S$_{5}$Se$_{3}$Sn$_{3}$Zr (R3m) was studied in HSE06, where its calculated band gap equals 1.07 eV.